Calculated properties

| Crystal | System | Theory | Remark | Result |
|---|---|---|---|---|
| isolated Mo adatom on H-covered Ru(0001) (1 ML H, fcc sites) | - | RPBE | the same calculation in r2SCAN+rVV10 missed its lab check on barriers; the adatom is metastable, as it's lower once it enters or rearranges the surface; it may sink or react before it hops | adatom migration barrier for hopping in the most favourable direction 0.671 eV |
| clean (111) surface of iridium | C atom (in CH3; bonded to 3 H, and to Ir of the surface; one of 2 alike) of reacted InMe3 (split into CH3In (on Ir) and 2 × CH3 (on Ir)), adsorption density 0.98 nm⁻² | RPBE ΔSCF on r2SCAN+rVV10 geometries | not checked against measurements; other products may be lower | C 1s core-electron binding energy shift (ΔCEBE) from C attached to 3 H and one In in gaseous Me3In, with the substrate's pre-adsorption work function φ added -1.13 eV |
| gaseous Ru(iPrCp)2 | - | PBE0-D3(BJ) | - | magnitude of the dipole moment 0.32 D; HOMO eigenvalue -5.92 eV; calculated HOMO-LUMO separation 5.71 eV; zero-point vibrational energy (ZPVE) 889.3 kJ mol⁻¹; standard absolute molar entropy, 298 K 541 J/(mol K); harmonic frequency of the strongest IR band 3127 cm-1 |
| amorphous Si3N4 surface with 4.3 NH2 nm⁻² and 4.3 NH nm⁻² | (cyclopentadienyl)tris(dimethylamido)hafnium adsorbed on a full inhibitor layer of butyltrihydroxysilane (bound by Si(nBu)(OH)3 + NH2* → SiC4H11O3* + NH3; 3.4 per nm²), less one molecule per cell,, cell footprint 1.16 nm², gas pressure set to 10 Pa | transition-state theory on r2SCAN+rVV10 | not checked against measurements; one patch of a glass that a learned potential made; the reference layer relaxed to a lower form; the slab has a lower form; with estimated vibrations | log10(equilibrium coverage) of the molecularly adsorbed species at 250 °C, as a fraction of sites and with reactions neglected -5.3 |